| Crystal | Symmetry | Theory | Result |
|---|---|---|---|
| monoclinic digallium trisulfide | No. 9 | r2SCAN meta-GGA | electron density-of-states effective mass 0.28 m₀; conduction-band effective DOS at 300 K 3.8e+18 cm⁻³; spacing of the two lowest CBs 0.59 eV; mh* 1.3 m₀; hole DOS mass mdh 2.5 m₀; Nv at 300 K 1e+20 cm⁻³ |
| LuSb2O4Cl | P4/mmm | r2SCAN meta-GGA | electron density-of-states effective mass 0.29 m₀; conduction-band effective DOS at 300 K 3.9e+18 cm⁻³; spacing of the two lowest CBs 2.05 eV; mh* 0.85 m₀; hole DOS mass mdh 1.5 m₀; Nv at 300 K 4.7e+19 cm⁻³ |
| tetrasulphur dinitride | No. 102 | r2SCAN+rVV10 | electron density-of-states effective mass 1.7 m₀; conduction-band effective DOS at 300 K 5.4e+19 cm⁻³; spacing of the two lowest CBs 0.31 eV; mh* 11 m₀; hole DOS mass mdh 13 m₀; Nv at 300 K 1.2e+21 cm⁻³ |
| Cd1 Cl6 K1 Y1 | No. 163 | r2SCAN+rVV10 | electron density-of-states effective mass 1.3 m₀; conduction-band effective DOS at 300 K 3.6e+19 cm⁻³; spacing of the two lowest CBs 0.00 eV; mh* 11 m₀; hole DOS mass mdh 21 m₀; Nv at 300 K 2.4e+21 cm⁻³ |
| C24H24CuN6O8S2 | No. 2 | r2SCAN+rVV10 | electron density-of-states effective mass 7.6 m₀; conduction-band effective DOS at 300 K 5.3e+20 cm⁻³; energy of the next same-spin conduction band above the lowest conduction band 0.84 eV; separation between Ec↑ and Ec↓ 0.86 eV; mh* 1.4 m₀; hole DOS mass mdh 1.2 m₀ |
| Ac1 K1 S3 Zn1 | No. 11 | r2SCAN+rVV10 | electron density-of-states effective mass 0.55 m₀; conduction-band effective DOS at 300 K 1e+19 cm⁻³; spacing of the two lowest CBs 0.08 eV; mh* 2.3 m₀; hole DOS mass mdh 3.9 m₀; Nv at 300 K 1.9e+20 cm⁻³ |
| S3 Tl2 U1 | No. 11 | r2SCAN+rVV10 | electron density-of-states effective mass 7.3 m₀; conduction-band effective DOS at 300 K 4.9e+20 cm⁻³; energy of the next same-spin conduction band above the lowest conduction band 0.00 eV; mh* 3.3 m₀; hole DOS mass mdh 5.8 m₀; Nv at 300 K 3.5e+20 cm⁻³ |
| Al2 Br8 In1 Rb1 | No. 148 | r2SCAN+rVV10 | electron density-of-states effective mass 0.51 m₀; conduction-band effective DOS at 300 K 9.1e+18 cm⁻³; spacing of the two lowest CBs 0.64 eV; mh* 3.9 m₀; hole DOS mass mdh 10 m₀; Nv at 300 K 8e+20 cm⁻³ |